Calculated properties

* tetragonal Mn$_{2}$Al$_{3}$Si$_{2}$ in #139: r²SCAN magnetic moment per atom 0.00 Bohr magnetons per atom
* cubic CuMoS$_{2}$ in #216: r2SCAN+rVV10 mean atomic volume 15.2 Å³ per atom
* monoclinic MgB$_{2}$O$_{3}$F$_{2}$ in #4: r²SCAN mean atomic volume 8.5 Å³ per atom
* monoclinic PtSn$_{3}$O$_{5}$ in #8: r2SCAN+rVV10 ρ 8.97 g/cm³, formation energy with respect to competing phases 51 meV/atom, cohesive energy E$_{c}$ 5.08 eV per atom, Fermi-level density of states 0.08 per eV per atom
* triclinic KFe$_{2}$Ge$_{4}$O$_{11}$(OH) in #2: r2SCAN+U calculated band gap 2.49 eV
* Pd3SnO5 in C2/c: r2SCAN+rVV10 calculated band gap 0.66 eV
* rhombohedral WB$_{6}$ in #148: the learned potential PET-MAD, at its own relaxed structure and not DFT's MLIP-relaxed volume 8.55 Å³ per atom, formation energy from a machine learning potential at its own optimized geometries -0.067 eV per atom, formation energy with respect to competing phases, with relaxations and energies from the same ML interatomic potential 122 meV/atom
* LaMgTiN3 in Fddd: r²SCAN mean atomic volume 12.9 Å³ per atom
* triclinic CaTi$_{2}$C$_{14}$S$_{4}$(0001) slab in #2: r²SCAN E$_{surf}$ 0.04 J/m2
* Mg4Ni2TcO8 in Pmmn: r2SCAN+U magnetic moment per atom 0.00 Bohr magnetons per atom
* monoclinic Y$_{3}$ThFe$_{6}$Rh$_{2}$Ge$_{8}$(010) slab in #8: r²SCAN E$_{surf}$ 1.46 J/m2
* monoclinic cobalt monosilicide (CoSi) in #14, (011) surface plane, no spin: r²SCAN work function 4.96 eV [measured: CoSi (P213): work function = 4.87 eV (polycrystal)]